formula & space group & system & functional & remark & result \\
\hline
orthorhombic In1 Ni1 Pd4 Sn2 & No. 38 & - & MACE-MPA-0 (machine-learned potential) & - & lowest Γ-point phonon frequency excluding acoustic modes (imaginary reported as negative) 46.49 1/cm \\
Ni12InSi3 & P4/mmm & - & SevenNet-0 (machine-learned potential) & - & lowest Γ-point phonon frequency excluding acoustic modes (imaginary reported as negative) 60.98 1/cm \\
Ta7Ni & Im-3m & - & HSE & - & lowest Γ-point phonon frequency excluding acoustic modes (imaginary reported as negative) 59.03 1/cm \\
CaOF & C2/m & - & GGA-PBEsol & - & lowest Γ-point phonon frequency excluding acoustic modes (imaginary reported as negative) 145.1 1/cm; mean clamped-ion dielectric constant 2.752; mean long-wavelength refractive index 1.659 \\
tetragonal Co1 Ni3 & No. 139 & - & PET-OMat-S (machine-learned potential) & - & lowest Γ-point phonon frequency excluding acoustic modes (imaginary reported as negative) 153.8 1/cm \\
trigonal Cd1 Se3 Sn1 Zn1 & No. 156 & - & PET-OMat-S (machine-learned potential) & - & lowest Γ-point phonon frequency excluding acoustic modes (imaginary reported as negative) -34.91 1/cm \\
beta-brass (CuZn) & Pm-3m & -1.5% biaxial strain in the (111) plane & GGA-PBEsol & - & lowest Γ-point phonon frequency excluding acoustic modes (imaginary reported as negative) 203.8 1/cm \\
monoclinic Cu4 Pb1 S4 Se2 Sn1 & No. 8 & - & PET-MAD-S 1.6 (machine-learned potential) & - & lowest Γ-point phonon frequency excluding acoustic modes (imaginary reported as negative) 43.67 1/cm \\
monoclinic Ta1 Ti1 W4 & No. 12 & - & PET-MAD-S 1.6 (machine-learned potential) & - & lowest Γ-point phonon frequency excluding acoustic modes (imaginary reported as negative) 118.3 1/cm \\
tetragonal C2 Co4 Rh1 Ru1 Sc2 & No. 139 & - & PET-OMat-S (machine-learned potential) & - & lowest Γ-point phonon frequency excluding acoustic modes (imaginary reported as negative) 109.1 1/cm \\
Mn5Co6Ga & Cmmm & - & MACE-MPA-0 (machine-learned potential) & - & lowest Γ-point phonon frequency excluding acoustic modes (imaginary reported as negative) 119.3 1/cm \\
tetragonal Al1 Na1 Si1 & No. 129 & - & GGA-PBEsol & - & lowest Γ-point phonon frequency excluding acoustic modes (imaginary reported as negative) 107.8 1/cm \\
tetragonal Mn1 Zn2 & No. 123 & - & GGA-PBEsol & not the ground state & lowest Γ-point phonon frequency excluding acoustic modes (imaginary reported as negative) 42.05 1/cm \\
orthorhombic Co1 Cu1 Nb1 Ni1 & No. 47 & - & GGA-PBEsol & - & lowest Γ-point phonon frequency excluding acoustic modes (imaginary reported as negative) 149.4 1/cm \\
Ga4AlInN6 & Cmmm & - & r²SCAN & - & lowest Γ-point phonon frequency excluding acoustic modes (imaginary reported as negative) 122.5 1/cm \\
orthorhombic Ga2 In1 Mg3 Pd2 Ru1 & No. 38 & - & PET-MAD-S 1.6 (machine-learned potential) & - & lowest Γ-point phonon frequency excluding acoustic modes (imaginary reported as negative) 85.09 1/cm \\